Simulation summary

| Formula | Method | Remark | κAF(300 K) [W/(m·K)] | Thermal diffusivity (300 K) [mm²/s] |
|---|---|---|---|---|
| C34Si66 glass (density 2.531 g/cm³) | r²SCAN+rVV10 | a learned potential made the glass; this method failed its lab check; its conductivities tend to be low | 0.882 | 0.465 |
| amorphous Sn56Si30Al14 oxide | r²SCAN+rVV10 | a learned potential made the glass; this method failed its lab check; its conductivities tend to be low | 0.679 | 0.305 |
| amorphous Sb26Se74 | r²SCAN+rVV10 | a learned potential made the glass; this method failed its lab check; its conductivities tend to be low | 0.154 | 0.116 |
| amorphous Ta64Mg36 oxide | r²SCAN+rVV10 | a learned potential made the glass; this method failed its lab check; its conductivities tend to be low | 0.776 | 0.325 |
| Nb2O5–SiO2–TiO2 glass (40.8 mol% Nb2O5, 49.3 mol% SiO2, 9.9 mol% TiO2) | r²SCAN+rVV10 | a learned potential made the glass; this method failed its lab check; its conductivities tend to be low | 0.718 | 0.380 |
| amorphous As31Si13Se56 | r²SCAN+rVV10 | a learned potential made the glass; this method failed its lab check; its conductivities tend to be low | 0.140 | 0.109 |
| Lu2O3–HfO2–TiO2 glass (22.7 mol% Lu2O3, 41.7 mol% HfO2, 35.6 mol% TiO2) | r²SCAN+rVV10 | a learned potential made the glass; this method failed its lab check; its conductivities tend to be low | 0.759 | 0.309 |
| Te51Ge29Sb20 glass | r²SCAN+rVV10 | a learned potential made the glass; this method failed its lab check; its conductivities tend to be low | 0.155 | 0.125 |
| SiO2-K2O-MgO glass (molar ratio 82.8:7.5:9.7) | r²SCAN+rVV10 | a learned potential made the glass; the cells have voids; this method failed its lab check; its conductivities tend to be low | 0.816 | 0.465 |
| Ta2O5-ZrO2 glass (molar ratio 72.4:27.6) | r²SCAN+rVV10 | a learned potential made the glass; this method failed its lab check; its conductivities tend to be low | 0.712 | 0.317 |
| SiO2–Al2O3–P2O5 glass (68.4 mol% SiO2, 18.4 mol% Al2O3, 13.2 mol% P2O5) | r²SCAN+rVV10 | a learned potential made the glass; this method failed its lab check; its conductivities tend to be low | 0.849 | 0.493 |
| In2O3-ZnO glass (34.2 mol% In2O3, balance ZnO) | r²SCAN+rVV10 | a learned potential made the glass; this method failed its lab check; its conductivities tend to be low | 0.761 | 0.298 |
| Te78Se14Ge8 glass | r²SCAN+rVV10 | a learned potential made the glass; this method failed its lab check; its conductivities tend to be low | 0.139 | 0.121 |
| Ge49Te29Se14Si8 glass | r²SCAN+rVV10 | a learned potential made the glass; this method failed its lab check; its conductivities tend to be low | 0.183 | 0.132 |
| amorphous In18Ag14Te68 | r²SCAN+rVV10 | a learned potential made the glass; this method failed its lab check; its conductivities tend to be low | 0.146 | 0.117 |
| GeO2–SnO2–In2O3–ZnO glass (32.8 mol% GeO2, 30.5 mol% SnO2, 13 mol% In2O3, 23.7 mol% ZnO) | r²SCAN+rVV10 | a learned potential made the glass; this method failed its lab check; its conductivities tend to be low | 0.709 | 0.289 |
| amorphous Ta38Al31Hf31 oxide | r²SCAN+rVV10 | a learned potential made the glass; this method failed its lab check; its conductivities tend to be low | 0.740 | 0.317 |
| Si0.61Y0.39O1.38N0.28 glass | r²SCAN+rVV10 | a learned potential made the glass; this method failed its lab check; its conductivities tend to be low | 0.771 | 0.369 |
| S47Se23Te16Ge14 glass | r²SCAN+rVV10 | a learned potential made the glass; this method failed its lab check; its conductivities tend to be low | 0.136 | 0.105 |
| Se48Te47Sb5 glass | r²SCAN+rVV10 | a learned potential made the glass; this method failed its lab check; its conductivities tend to be low | 0.145 | 0.120 |
| TiO2–Nb2O5–La2O3–ZrO2 glass (74.3 mol% TiO2, 13.8 mol% Nb2O5, 6 mol% La2O3, 6 mol% ZrO2) | r²SCAN+rVV10 | a learned potential made the glass; this method failed its lab check; its conductivities tend to be low | 0.993 | 0.400 |
| Al2O3–Sc2O3–HfO2 glass (55.1 mol% Al2O3, 31.8 mol% Sc2O3, 13.1 mol% HfO2) | r²SCAN+rVV10 | a learned potential made the glass; this method failed its lab check; its conductivities tend to be low | 1.27 | 0.499 |